## Ba2Au4Zn3Ga [P-4m2], neutral Au-on-Zn antisite defect (5-fold site), 30 atoms/cell
DFT (PBEsol) results
density of electronic states g(E) within roughly 0.4 eV on either side of the Fermi level: 0.457 states/eV per atom

## Sc2Zr2BiAs [I4mm], Pb substituting for Bi, 1 in 5
DFT (PBEsol) results
substitution energy: 0.48 eV

## KLi2F3 (1 0 0) surface [I4/mmm], 9.4 Å thick film
HSE06 hybrid DFT results
calculated min. direct gap: 7.914 eV

## CaAlSiN3 (1 0 0) surface [P21], 14.7 Å thick film
N12-SX results
remark: doubtful: it includes the strain energy of another functional's geometry
surface energy: 1.59 J m-2